{"formula": "α-Al2O3", "sg": "R-3c", "case": "Mg on Al's site next to interstitial Cu, charge +1, spin 1/2, about C1 symmetry, nucleus: O with 3 Al at 1.86 to 2.04 Å, 1 Cu at 1.95 Å and 1 Mg at 2.08 Å, 1.95 Å from the atom with the most spin", "xc": "HSE06", "¹⁷O principal hyperfine coupling constant (smallest in magnitude) [MHz]": -18.1, "intermediate-magnitude principal value of the ¹⁷O hyperfine tensor [MHz]": -18.2, "¹⁷O HFC principal value A_ii (greatest in magnitude) [MHz]": -59.3, "core-polarization contribution to the ¹⁷O isotropic hyperfine coupling constant [MHz]": 10.4}
{"formula": "h-BN", "sg": "P63/mmc", "case": "N on B's site next to N on B's site, at the measured lattice, charge -1, spin 1/2, about C1 symmetry, nucleus: N with 2 N at 1.42 Å, part of the defect and with the most spin", "xc": "r2SCAN on HSE06 geometries", "remark": "a lower, rearranged state exists", "quadrupolar coupling constant C_Q for nitrogen-14 [MHz]": 5.03, "spin-up minus spin-down electron count in the atom's Voronoi cell [electrons]": 0.546}
{"formula": "gaseous La(vinyl)3", "case": "name: trivinyllanthanum", "xc": "G0W0@ωB97X-D3(BJ)//ωB97X-D3(BJ)", "remark": "not checked against measurements", "binding energy of occupied level 7, counted from the highest, with levels of like energy grouped [eV]": 15.1, "binding energy of occupied level 8, counted from the highest, with levels of like energy grouped [eV]": 15.4, "binding energy of occupied level 9, counted from the highest, with levels of like energy grouped [eV]": 18.4, "binding energy of occupied level 10, counted from the highest, with levels of like energy grouped [eV]": 23.0, "binding energy of occupied level 11, counted from the highest, with levels of like energy grouped [eV]": 23.6, "binding energy of occupied level 12, counted from the highest, with levels of like energy grouped [eV]": 25.4}
{"formula": "amorphous Ga-Zn oxide (Ga:Zn = 2:1)", "case": "O atom (bonded to 1 Ga and 2 Zn; 3.24 Å from the defect) at an O vacancy (charge 0; the missing O was bonded to 2 Ga and 1 Zn; nearest metals Ga at 1.5 Å, Ga at 1.7 Å, Zn at 2.6 Å, Zn at 3.2 Å and Ga at 3.6 Å)", "xc": "r²SCAN", "remark": "such values missed their lab check; a learned potential made the glass", "¹⁷O quadrupolar coupling constant C_Q [MHz]": 5.50, "electric field gradient asymmetry parameter": 0.09}
{"formula": "3C-SiC", "case": "substitutional copper on the carbon site, charge +3, Cu relaxed off the site, like an interstitial beside a vacancy", "xc": "r2SCAN + T-matrix", "remark": "not checked against measurements; the defect's scattering is probably a little low; a charged defect's resonance can depend on the cell's size", "lowest-lying phonon scattering resonance frequency, phase-shift derived, sharp or broad [THz]": 3.9}
{"formula": "bond-breaking step CH3CH2OH* → CH3CHOH* + hydrogen adatom on rhodium (111) with a preadsorbed PF3 density of 3.0 nm⁻²", "case": "1.01 nm² cell", "xc": "RPBE//rev-vdW-DF2", "reverse E_a relative to isolated adsorbed products [eV]": 0.69, "E_TS(covered) − E_TS(clean), both relative to the gas phase [eV]": 0.11}
{"formula": "Ba/W co-substituted Hf0.5Zr0.5O2 (monoclinic, P21/c) with cation fractions of 3.12% and 3.12%, respectively", "case": "stress-free, one quasi-random Hf15Zr15BaWO64 cell", "xc": "LDA", "average low-frequency dielectric constant at constant strain": 19.7, "lowest principal static dielectric constant at constant strain": 16.1, "middle principal static relative permittivity at fixed strain": 20.7, "largest principal static dielectric constant at fixed strain": 22.5}
{"formula": "bixbyite In2O3", "case": "fluorine at an interstitial site, net spin 1 μB at charge 0 and 0 μB at charge -1", "xc": "DD-r2SCAN + one-dimensional multiphonon theory with HSE06 coupling", "remark": "one vibration describes it poorly; the host also self-traps holes; from an extrapolated curve; near or past the s-wave limit, so it only shows fast capture; such values missed their lab check badly, and real capture can be far faster", "hole capture cross-section σ_p at 300 K via direct multiphonon emission, defect charge q = -1 before capture [cm²]": 2.5e-13}
{"formula": "Ga7AlAs8", "sg": "F-43m", "case": "Pt on Al's site, an ordered alloy", "xc": "r²SCAN", "remark": "the spin is unsure", "Pt local moment for q = -2 (PAW sphere) [μ_B]": 0.33}
{"formula": "β-Ga2O3", "sg": "C2/m", "case": "Fe on Ga's site next to Li on Ga's site, charge 0, spin 5/2, on the Ga site with 4 O at a mean 1.84 Å and the Ga site with 6 O at a mean 2.00 Å, about C1 symmetry, nucleus: Fe with 6 O at 1.73 to 2.11 Å, part of the defect and with the most spin", "xc": "HSE06", "spin-up minus spin-down electron count in the atom's Voronoi cell [electrons]": 3.556, "PAW-sphere s spin population of the atom [electrons]": 0.013, "N_p↑ − N_p↓ in the atom's PAW sphere [electrons]": 0.023, "d-projected spin magnetization within the atom's PAW sphere [electrons]": 3.489}
{"formula": "monoclinic HfO2", "sg": "P21/c", "case": "Ca on Hf's site next to Ti on Hf's site, charge -1, spin 1/2, about C1 symmetry, nucleus: Hf with 7 O at 2.04 to 2.21 Å, 2.17 Å from the atom with the most spin", "xc": "PBEsol on HSE06 geometries", "remark": "this charge is never the stable one", "spin-up minus spin-down electron count in the atom's Voronoi cell [electrons]": -0.004}
{"formula": "rhombohedral BaTiO3", "sg": "R3m", "case": "interstitial Ag", "xc": "HSE06", "remark": "a lower state may be missing; less sure for a partly filled d or f shell; the host's gap is unsure; this method missed its lab check", "(3+/2+) defect level above the top of the valence band [eV]": 1.54, "(3+/2+) defect level below the bottom of the conduction band [eV]": 2.62, "(2+/+) defect level above the top of the valence band [eV]": 1.93, "(2+/+) defect level below the bottom of the conduction band [eV]": 2.23}
{"formula": "Si(CH2NH2)(OH)2-OSiH3 + HF + H3O⁺ Si-O bond-cleavage step in water, on a cluster model of a low-κ film or silane monolayer", "case": "3 further explicit waters, etchant at 1 mol/L, its parts already together, associative path", "xc": "r2SCAN-D4/SMD//B3LYP-D4", "remark": "this method missed its lab check", "G(reactant complex) − G(separated reactants) at 25 °C [kJ/mol]": -51.2, "ΔG‡(TS1) vs. separated reactants (Si–F formation, 25 °C) [kJ/mol]": -29.5, "Gibbs free energy of the first intermediate (adduct) relative to the separated reactants at 25 °C [kJ/mol]": -46.2, "Gibbs energy ΔG of the 2nd intermediate (addition complex) relative to the infinitely separated reactants at 25 °C [kJ/mol]": -36.2, "free energy at 25 °C of the third activated complex (cleavage of the Si-O bond) with the separated reactants taken as zero [kJ/mol]": -34.4, "G(product complex) − G(separated reactants) at 25 °C [kJ/mol]": -60.3}
{"formula": "Ru(10-10) with 1.1 Cl per nm² on its terrace", "case": "etch step *RuCl3 + *Cl → RuCl4(g) (the Ru is an adatom, and takes Cl from the terrace), 0.92 nm² cell", "xc": "r2SCAN+rVV10", "remark": "not checked against measurements; a structure isn't fully relaxed; r2SCAN+rVV10's magnetism here may be an artefact; the open-shell product is less sure", "ΔE to the separated products [eV]": 8.42}
{"formula": "Si-H bond oxidation by HO2⁻ in water (Si cluster model Si(SiH3)F2-H)", "case": "3 further explicit waters, etchant at 1 mol/L, multistep oxidation", "xc": "ωB97M-V/C-PCM//B3LYP-D4", "remark": "this method missed its lab check; probably too high, as this functional overestimates saddles with a long O-O bond", "log10 of the pseudo-first-order Eyring rate constant per bond in s⁻¹ at 25 °C and 1 mol/L etchant": -0.9}
{"formula": "Co(CO)4 adsorbed on Co/Si-terminated CoSi(100) precovered with 4.3 I per nm²", "case": "1.17 nm² cell", "xc": "RPBE//rev-vdW-DF2", "remark": "the same calculation in rev-vdW-DF2 missed its lab check on clean surfaces; it may split as it lands", "E_ads (negative if bound) [eV]": -0.46}